Simulation summary

FeNi14Si (space group P4/mmm), neutral H interstitial, 32-atom cell
functional: r2SCAN
maximum host-atom displacement Δr<sub>max</sub>: 0.044 Å

FeOBr (space group P2/c, no. 13), neutral interstitial Br, 24-atom cell
functional: rVV10
remark: doubtful: the cell, or its vacuum, may be too small for this result
maximum host-atom displacement Δr<sub>max</sub>: 1.173 Å

Au7Cu2 (space group P-62m), neutral B interstitial, 27-atom cell
functional: r2SCAN
maximum host-atom displacement Δr<sub>max</sub>: 0.172 Å

Zr6RhAs2 (space group P31m), neutral Zr vacancy (14-fold site), 27-atom cell
functional: r2SCAN
maximum host-atom displacement Δr<sub>max</sub>: 0.249 Å

PdSr<sub>2</sub>Ba<sub>2</sub> (space group P4/mmm, no. 123), neutral Ar interstitial, 30-atom cell
functional: r2SCAN
maximum host-atom displacement Δr<sub>max</sub>: 4.183 Å

Al<sub>4</sub>Ga<sub>2</sub>AsSb<sub>5</sub> (space group Pmm2, no. 25), neutral Li interstitial, 24-atom cell
functional: r2SCAN
maximum host-atom displacement Δr<sub>max</sub>: 0.129 Å

Al<sub>4</sub>PdIr<sub>3</sub>La<sub>2</sub> (space group P-4m2, no. 115), neutral interstitial Al, 40-atom cell
functional: r2SCAN
maximum host-atom displacement Δr<sub>max</sub>: 0.533 Å

In<sub>3</sub>Pd<sub>2</sub>PtY<sub>3</sub> (space group P31m, no. 157), neutral H interstitial, 27-atom cell
functional: r2SCAN
maximum host-atom displacement Δr<sub>max</sub>: 0.028 Å

ZrHf<sub>5</sub>N<sub>6</sub> (space group Cm, no. 8), neutral C interstitial, 36-atom cell
functional: r2SCAN
maximum host-atom displacement Δr<sub>max</sub>: 0.739 Å

HfI<sub>4</sub> (space group P-1, no. 2), neutral H interstitial, 30-atom cell
functional: r2SCAN+D3(BJ)
maximum host-atom displacement Δr<sub>max</sub>: 0.296 Å

ordered Sn<sub>0.375</sub>Ge<sub>0.0625</sub>Si<sub>0.5625</sub> (space group Cm, no. 8), neutral missing Sn atom (site 1 of 6), 48-atom cell
functional: PBEsol
maximum host-atom displacement Δr<sub>max</sub>: 2.352 Å

AlSeAt (space group C2/m, no. 12), neutral interstitial At, 36-atom cell
functional: rVV10
maximum host-atom displacement Δr<sub>max</sub>: 1.218 Å